Computed values

| Formula | Case | Method | Remark | Portion of the band attributable to the stated motion [%] |
|---|---|---|---|---|
| (101) surface of α-cristobalite SiO₂ with 4.9 Q³ silanols/nm² | band of the rock of NH2 bonded to Hf and N (mixed with the twist of NH2 bonded to Hf and N; one mode per cell) at the reacting site after the step O-HfCl3* + N2H4 → O-HfCl2(NHNH2)* + HCl (earlier: HfCl4 binds at O-H and loses Cl as HCl), 1.6 nm² cell | r2SCAN+rVV10 | the product may have lower forms | 58 |